DFT results

an O vacancy with added F near the interface of amorphous Al2O3 on amorphous InGaZnO4, 5.1 Å into the amorphous Al2O3 from interface 2 | HISS (remark: one site in one model; includes a wider rearrangement of the stack; a lower structure may be missing; not checked against measurements) | energy of reaction for passivation, atoms referenced to F2 molecules, Fermi energy at midgap of a-InGaZnO4 (negative = exothermic) -2.48 eV | reaction energy for passivating the defect with HF and liberating 1/2 H2, Fermi level at the middle of the amorphous InGaZnO4 band gap (exothermic negative) 0.56 eV
gas-phase protolysis Rh(MeCp)(chd) + HCl → Rh(chd)Cl + MeCpH, MeCpH: 1-methylcyclopentadiene, chd: 1,3-cyclohexadiene | transition-state theory with Eckart tunneling on ωB97M-V//ωB97X-D3(BJ) (remark: this method missed its lab check on rates) | log10 of the high-pressure-limit rate constant (cm³ molecule⁻¹ s⁻¹) at 100 °C -26.6 | log10 of the high-pressure-limit rate constant (cm³ molecule⁻¹ s⁻¹) at 200 °C -23.9 | log10 of the high-pressure-limit rate constant (cm³ molecule⁻¹ s⁻¹) at 300 °C -22.1 | log10 of the high-pressure-limit rate constant (cm³ molecule⁻¹ s⁻¹) at 400 °C -20.8
otherwise H-terminated GaN(0001), reaction GaCH3(g) + NH2* → NH(GaH(CH3))* (insertion in a surface bond) at a surface Ga atom, three out of four top-layer atoms carry H, as does an Ga next to the site, 1.05 nm² simulation cell | r2SCAN+rVV10 (remark: not checked against measurements; a higher saddle may lie on the way; the surface rearranged as it relaxed) | activation energy from the adsorbed state 2.47 eV | apparent activation energy (TS relative to the separated reactants) -0.63 eV | barrier for the reverse reaction 1.62 eV
gas-phase dissociative electron attachment e⁻ + SiMe2Et → SiMe2 + C2H5⁻ | r2SCAN-D4//ωB97X-D3(BJ) (remark: not checked against measurements) | thermodynamic threshold energy at 0 K 3.03 eV
O monomer on W(110) | transition-state theory on PBEsol with r2SCAN+rVV10's prefactor (remark: the same calculation in r2SCAN+rVV10 missed its lab check on barriers) | rate constant k_hop(25 °C) per path, easiest direction 2400 s⁻¹ | rate constant k_hop(100 °C) per path, easiest direction 200000 s⁻¹ | rate constant k_hop(250 °C) per path, easiest direction 2.9e+07 s⁻¹ | rate constant k_hop(400 °C) per path, easiest direction 4.7e+08 s⁻¹
amorphous InGaZnO4 of low density (5.53 g/cm³), Ga atom (neighbours O at 1.79, 1.82, 1.85 and 1.94 Å; nearest metal Ga at 3.01 Å; 2.51 Å from the defect) at interstitial H (charge +1; as a hydroxyl; nearest metals Zn at 2.5 Å, Ga at 2.5 Å, Zn at 2.5 Å, Ga at 2.7 Å and Zn at 3.0 Å) | LAK ΔSCF on r2SCAN geometries (remark: not checked against measurements; a learned potential made the glass; without the cell's charged background, about 0.2 eV higher per unit of positive charge) | gallium 2p core-level binding energy minus its mean value in the film without defects 0.46 eV
Nb (space group Im-3m), freestanding (110) thin film (t = 1.41 nm), number of atomic layers: 6, T: 300 K, transport axis: [001] | PBEsol on rescaled r2SCAN geometries (remark: not checked against measurements) | ballistic conductance divided by width (Gb/W) 30.5 G₀/nm | Sharvin conductance per unit area 1.70 ×10¹⁵ S/m² | ballistic G/A as a fraction of the bulk value 0.859 | conductivity relative to bulk at the same constant relaxation time 0.777
H/4H-SiC(0001) (1 ML, Si on-top sites), band of the Si-H stretch of SiH bonded to three C (the higher in wavenumber of 2 such; 2 modes per cell) at the reacting site after the step Si-H* + HfCl4 → Si-HfCl3* + HCl, 1.0 nm² supercell | rev-vdW-DF2 (remark: not checked against measurements; the product may have lower forms) | IIR per cell (E ⊥ surface) 11 km/mol
isolated neutral In–Ba atom pair, most stable electronic state found within the spin-unrestricted approach | scalar-relativistic r2SCAN | number of excess majority-spin electrons at a distance of 1.6 Å 1 | number of excess majority-spin electrons at a distance of 1.8 Å 1 | number of excess majority-spin electrons at a distance of 2 Å 1 | number of excess majority-spin electrons at a distance of 2.2 Å 1 | number of excess majority-spin electrons at a distance of 2.4 Å 3 | number of excess majority-spin electrons at a distance of 2.6 Å 3
MnP-type RhSi(011) slab in which one Rh atom 0.8 Å below the Si-terminated surface is replaced by S, b < a < c setting, S relaxes off-site | rev-vdW-DF2 (remark: this method missed its lab check on pure metals) | substitution energy of S for Rh (S referenced to gas-phase H2S minus H2, Rh to solid Rh) 1.14 eV | impurity segregation energy, E(this site) − E(same site type 3.3 Å deep) -1.45 eV
inward hopping of H at the Cu (111) facet, most weakly bound H adatom at a coverage of 15.8 atoms/nm² (8 per cell), the rest remaining adsorbed, from its most stable surface site to its most stable subsurface site within 2.15 Å of the surface | r2SCAN+rVV10 on rescaled rev-vdW-DF2 geometries (remark: not checked against measurements) | overall energy barrier without zero-point correction 0.53 eV
Si–Si oxidation by HO2⁻(aq) in silicon modeled as the Si(OH)3-SiH3 cluster, 3 more waters included explicitly, 1 mol dm⁻³ etchant, oxidation proceeds stepwise | ωB97M-V/SMD//B3LYP-D4 (remark: this method missed its lab check) | ΔE_elec of the reactant complex vs. separated reactants -78.7 kJ/mol | TS1 electronic energy relative to the free reactants (Si-O bond forms) -56.9 kJ/mol | Eel(adduct intermediate) − Eel(separated reactants) -72.8 kJ/mol | electronic energy of the second transition state relative to the separated reactants (Si-O forms, Si-Si breaks, O-O breaks and H transfer) -46.0 kJ/mol | ΔEel(separated reactants → product complex) -628.3 kJ/mol